First-principles data

scalar-relativistic LDA predicts that an isolated neutral Pd–Ag atom pair (different orbitals for different spins, lowest state found) (remark: unlike r2SCAN's) has a net unpaired electron count at an internuclear distance of 1 Å of 3.

scalar-relativistic ωB97M-V predicts that an isolated neutral Tc–Ag atom pair (different orbitals for different spins, lowest state found) (remark: unlike r2SCAN's) has a net unpaired electron count at an internuclear distance of 1.5 Å of 2.

scalar-relativistic MP2 predicts that an isolated neutral O–Mo atom pair (different orbitals for different spins, lowest state found) (remark: unlike r2SCAN's) has a net unpaired electron count at an internuclear distance of 0.8 Å of 0.00 and a net unpaired electron count at an internuclear distance of 1.5 Å of 2.

scalar-relativistic r²SCAN predicts that an isolated neutral Se–Sn atom pair (different orbitals for different spins, lowest state found) has a net unpaired electron count at an internuclear distance of 0.8 Å of 0.00, a net unpaired electron count at an internuclear distance of 0.9 Å of 0.00, a net unpaired electron count at an internuclear distance of 1 Å of 0.00, a net unpaired electron count at an internuclear distance of 1.1 Å of 0.00, a net unpaired electron count at an internuclear distance of 1.2 Å of 0.00 and a net unpaired electron count at an internuclear distance of 1.3 Å of 0.00.

scalar-relativistic ωB97M-V gives an isolated pair of neutral S and Ir atoms (lowest electronic state found, spin-unrestricted) (remark: unlike r2SCAN's) a net unpaired electron count at an internuclear distance of 1.8 Å of 1.

scalar-relativistic r²SCAN gives an isolated neutral Se–Nb atom pair (different orbitals for different spins, lowest state found) a net unpaired electron count at an internuclear distance of 0.7 Å of 1, a net unpaired electron count at an internuclear distance of 0.8 Å of 1, a net unpaired electron count at an internuclear distance of 0.9 Å of 1, a net unpaired electron count at an internuclear distance of 1 Å of 1, a net unpaired electron count at an internuclear distance of 1.1 Å of 1 and a net unpaired electron count at an internuclear distance of 1.2 Å of 3.

scalar-relativistic CCSD(T) predicts that an isolated neutral Li–Rh atom pair (different orbitals for different spins, lowest state found) (remark: unlike r2SCAN's) has a net unpaired electron count at an internuclear distance of 1.5 Å of 0.00.

scalar-relativistic LDA predicts that an isolated pair of neutral Co and Ba atoms (lowest electronic state found, spin-unrestricted) (remark: unlike r2SCAN's) has a net unpaired electron count at an internuclear distance of 0.3 Å of 1.

scalar-relativistic r²SCAN gives an isolated pair of neutral Kr and Cd atoms (lowest electronic state found, spin-unrestricted) a net unpaired electron count at an internuclear distance of 0.7 Å of 2, a net unpaired electron count at an internuclear distance of 0.8 Å of 0.00, a net unpaired electron count at an internuclear distance of 0.9 Å of 0.00, a net unpaired electron count at an internuclear distance of 1 Å of 0.00, a net unpaired electron count at an internuclear distance of 1.1 Å of 0.00 and a net unpaired electron count at an internuclear distance of 1.2 Å of 0.00.

scalar-relativistic CCSD(T) gives an isolated neutral Mn–Tl atom pair (different orbitals for different spins, lowest state found) (remark: unlike r2SCAN's) a net unpaired electron count at an internuclear distance of 1.5 Å of 2.

scalar-relativistic ωB97M-V gives an isolated pair of neutral Ne and S atoms (lowest electronic state found, spin-unrestricted) (remark: unlike r2SCAN's) a net unpaired electron count at an internuclear distance of 0.15 Å of 0.00, a net unpaired electron count at an internuclear distance of 0.2 Å of 0.00, a net unpaired electron count at an internuclear distance of 0.25 Å of 0.00, a net unpaired electron count at an internuclear distance of 0.3 Å of 0.00 and a net unpaired electron count at an internuclear distance of 1.8 Å of 0.00.

scalar-relativistic r²SCAN predicts that an isolated neutral P–Pb atom pair (different orbitals for different spins, lowest state found) has a net unpaired electron count at an internuclear distance of 2.2 Å of 1.